Hf2Si3C5 in I-4m2 / MACE-MPA-0 (machine-learned potential) / lowest optical phonon at the zone centre (negative if imaginary): 56.22 cm⁻¹
Ga5AlP4Sb2 in Pmm2, +0.75% biaxial strain in the (001) plane / HSE06 / lowest optical phonon at the zone centre (negative if imaginary): 55.52 cm⁻¹